Calculated properties

## Pca2_1 ZrO2 (001) slab in vacuum (6 cation layers), polar axis c, 1×2 cell, with 2 × (OH⁻ added on the positive face and H⁺ added on the negative face), doped with 1 Zn for Zr and 1 O vacancy per 53 Å² cell, dopants in the outermost cation layer at the polarization's negative face
LDA on r2SCAN+rVV10 geometries results
remark: not checked against measurements
solution energy (taking up wurtzite ZnO and giving off monoclinic ZrO2): -0.235 eV per Zn